a freestanding Hf0.5Zr0.5O2 membrane with (101) faces and 6 cation layers, derived from the tetragonal P42/nmc polymorph (indexed on a 3.6 × 3.6 × 5.2 Å cell, Hf and Zr in alternate planes, bare, doped with 1 La for Hf and 1 interstitial H per 45 Å² cell, dopants in the middle layers) was studied in PBEsol on r2SCAN+rVV10 geometries (remark: not checked against measurements; the doped film is only metastable), where its solution energy (taking up hexagonal La2O3 and H2O and giving off monoclinic HfO2) equals 0.112 eV per La and its magnitude of the change on doping in the vacuum-level step equals 0.32 eV.